Q: What does HSE06 give for a (001)-oriented slab of NiHfAs2 (approximately 13 Å thick, indexed in the ordered unit cell, with P on the outermost As sites)?
A: The density of states within about 0.2 eV of the Fermi level is 0.257 states/eV per atom.

Task: estimate the HSE06 result for Au6CuInSn8 (P-3m1) (remark: doubtful).
Answer: density of states within about 0.4 eV of the Fermi level 0.295 states/eV per atom

Q: What does r²SCAN give for a neutral In-on-Y antisite (next to 2 In and 4 Se) in Y5InSe4 (I4/m) (30-atom cell, from the pure elements)?
A: The formation energy is 2.49 eV.

Q: What does HSE06 give for a neutral Mo vacancy (site 5 of 6) in NbMo11Al4 (Amm2) (32-atom cell, from the pure elements) (remark: doubtful: it includes the strain energy of another functional's geometry)?
A: The formation energy is 4.26 eV.